Calculated properties

According to r²SCAN, rhombohedral VMnRu₄Si₂ (R3̄m) has an absorptive part of the interband relative permittivity at 3 eV of 27 and an absorptive part of the interband relative permittivity at 5 eV of 11.
According to r²SCAN, Sc4NiPt3 (Pmmm) has an absorptive part of the interband relative permittivity at 0.5 eV of 24, an absorptive part of the interband relative permittivity at 0.75 eV of 13, an absorptive part of the interband relative permittivity at 1 eV of 13, an absorptive part of the interband relative permittivity at 1.25 eV of 7.6, an absorptive part of the interband relative permittivity at 1.5 eV of 7.0 and an absorptive part of the interband relative permittivity at 2 eV of 7.2.
At the r²SCAN level, tetragonal Ti₄NiRh (P4/mmm) shows an absorptive part of the interband relative permittivity at 0.5 eV of 54, an absorptive part of the interband relative permittivity at 0.75 eV of 55, an absorptive part of the interband relative permittivity at 1 eV of 39, an absorptive part of the interband relative permittivity at 1.25 eV of 36, an absorptive part of the interband relative permittivity at 1.5 eV of 35 and an absorptive part of the interband relative permittivity at 2 eV of 31.
According to r2SCAN+rVV10, rhombohedral La₄Se₃ (R3̄m) has an absorptive part of the interband relative permittivity at 3 eV of 3.8 and an absorptive part of the interband relative permittivity at 5 eV of 6.0.
According to r²SCAN, La4Ag3Au2 (P-3m1) has an absorptive part of the interband relative permittivity at 0.5 eV of 82, an absorptive part of the interband relative permittivity at 0.75 eV of 54, an absorptive part of the interband relative permittivity at 1 eV of 36, an absorptive part of the interband relative permittivity at 1.25 eV of 24, an absorptive part of the interband relative permittivity at 1.5 eV of 21 and an absorptive part of the interband relative permittivity at 2 eV of 14.
According to r²SCAN, tetragonal V₂FeCo₉ (P4/mmm) has an absorptive part of the interband relative permittivity at 0.5 eV of 61, an absorptive part of the interband relative permittivity at 0.75 eV of 57, an absorptive part of the interband relative permittivity at 1 eV of 59, an absorptive part of the interband relative permittivity at 1.25 eV of 55, an absorptive part of the interband relative permittivity at 1.5 eV of 56 and an absorptive part of the interband relative permittivity at 2 eV of 33.
According to r²SCAN, tetragonal ScHf₂Ni₃ (P4/mmm) has an absorptive part of the interband relative permittivity at 3 eV of 11 and an absorptive part of the interband relative permittivity at 5 eV of 13.
According to r²SCAN, Ba2In4Ga3Al (P-4m2) has an absorptive part of the interband relative permittivity at 3 eV of 14 and an absorptive part of the interband relative permittivity at 5 eV of 4.4.